DFT results

Compound, Symmetry, Functional, Result
Hg3SeS, P21/m, r2SCAN+rVV10, EFG V_zz (Se) 8.64 ×10²¹ V/m²; EFG asymmetry parameter η at the Se site 0.70; EFG V_zz (S) -5.38 ×10²¹ V/m²; EFG asymmetry parameter η at the S site 0.52; abs(C_Q) for S 9.02 MHz; highest ν_NQR(S) 4.71 MHz
tetragonal NbNi4P4V4, I4/m, r²SCAN, EFG V_zz (P) 1.39 ×10²¹ V/m²; EFG asymmetry parameter η at the P site 0.19
Mg14ZnAl, P4/mmm, r²SCAN, EFG V_zz (Zn) 0.82 ×10²¹ V/m²; EFG asymmetry parameter η at the Zn site 0.00; abs(C_Q) for Zn 2.42 MHz; highest ν_NQR(Zn) 0.725 MHz; EFG V_zz (Al) 0.37 ×10²¹ V/m²; EFG asymmetry parameter η at the Al site 0.00
tetragonal PdScYZn, P4mm, r²SCAN, EFG V_zz (Y) -2.95 ×10²¹ V/m²; EFG asymmetry parameter η at the Y site 0.00; EFG V_zz (Sc) 1.12 ×10²¹ V/m²; EFG asymmetry parameter η at the Sc site 0.00; abs(C_Q) for Sc 5.95 MHz; highest ν_NQR(Sc) 1.28 MHz
Ba3Rh2Au2, C2/m, r²SCAN, EFG V_zz (Rh) 6.23 ×10²¹ V/m²; EFG asymmetry parameter η at the Rh site 0.57
Cs5Pt2At, I4/mcm, r²SCAN, EFG V_zz (At) -3.72 ×10²¹ V/m²; EFG asymmetry parameter η at the At site 0.00
orthorhombic CuGe2La, Cmcm, r²SCAN, EFG V_zz (La) -3.03 ×10²¹ V/m²; EFG asymmetry parameter η at the La site 0.21; abs(C_Q) for La 15.1 MHz; highest ν_NQR(La) 3.22 MHz; EFG V_zz (Cu) 0.15 ×10²¹ V/m²; EFG asymmetry parameter η at the Cu site 0.98
rhombohedral Ag3HfSc3Se8, R-3m, r²SCAN, EFG V_zz (Ag) -1.57 ×10²¹ V/m²; EFG asymmetry parameter η at the Ag site 0.32; EFG V_zz (Sc) 0.057 ×10²¹ V/m²; EFG asymmetry parameter η at the Sc site 0.52; abs(C_Q) for Sc 0.302 MHz; highest ν_NQR(Sc) 0.063 MHz
monoclinic Au2NRhSr6, P21/c, r²SCAN, EFG V_zz (Rh) -1.82 ×10²¹ V/m²; EFG asymmetry parameter η at the Rh site 0.78; EFG V_zz (N) 1.04 ×10²¹ V/m²; EFG asymmetry parameter η at the N site 0.58; abs(C_Q) for N 0.514 MHz; highest ν_NQR(N) 0.459 MHz
monoclinic Au2Ge2La3, C2/m, r²SCAN, EFG V_zz (Ge) 9.89 ×10²¹ V/m²; EFG asymmetry parameter η at the Ge site 0.71; abs(C_Q) for Ge 46.9 MHz; highest ν_NQR(Ge) 7.49 MHz
Ru2MnGe, P4/mmm, r²SCAN, EFG V_zz (Ru) 2.42 ×10²¹ V/m²; EFG asymmetry parameter η at the Ru site 0.43; abs(C_Q) for Ru 26.9 MHz; highest ν_NQR(Ru) 7.81 MHz; EFG V_zz (Mn) -2.65 ×10²¹ V/m²; EFG asymmetry parameter η at the Mn site 0.00
CaYCuSe3, P21/m, r²SCAN, EFG V_zz (Ca) -1.09 ×10²¹ V/m²; EFG asymmetry parameter η at the Ca site 0.99; abs(C_Q) for Ca 1.08 MHz; highest ν_NQR(Ca) 0.206 MHz; EFG V_zz (Y) -0.81 ×10²¹ V/m²; EFG asymmetry parameter η at the Y site 0.16
tetragonal GaOSc2Zr, P4/mmm, r²SCAN, EFG V_zz (O) 2.12 ×10²¹ V/m²; EFG asymmetry parameter η at the O site 0.00; abs(C_Q) for O 1.31 MHz; highest ν_NQR(O) 0.393 MHz
monoclinic GaSr2Zn3, Cm, r²SCAN, EFG V_zz (Ga) 2.80 ×10²¹ V/m²; EFG asymmetry parameter η at the Ga site 0.43; abs(C_Q) for Ga 11.6 MHz; highest ν_NQR(Ga) 5.97 MHz
NaLi3Ce2Se6, C2/m, r²SCAN, EFG V_zz (Na) 0.174 ×10²¹ V/m²; EFG asymmetry parameter η at the Na site 0.65; abs(C_Q) for Na 0.437 MHz; highest ν_NQR(Na) 0.233 MHz
hexagonal Cl4H2LaPu, P-6m2, r2SCAN+rVV10, EFG V_zz (La) 11.2 ×10²¹ V/m²; EFG asymmetry parameter η at the La site 0.00; abs(C_Q) for La 55.6 MHz; highest ν_NQR(La) 11.9 MHz